Calculated properties

formula & system & method & smallest bond length d(Ru–Al) [Å] & longest Ru–Al bond [Å] & minimum bond distance r$_{min}$(Ru–Ru) [Å] & d$_{max}$(Ru–Ru) [Å] & shortest Ru–C bond length to the adsorbate [Å] & d$_{max}$(Ru–C_ads) [Å] \\
\hline
bare RuAl (110) substrate & surface Ru atom (bonded to 6 Al and 4 Ru, and to 2 C of the adsorbate; 0.1 Å above the adsorbate-free surface's top heavy atom; one of 2 alike) beside intact adsorbed benzotriazole, θ = 1.00 nm⁻² & r2SCAN+rVV10 & 2.55 & 2.68 & 2.96 & 3.10 & 2.18 & 2.25 \\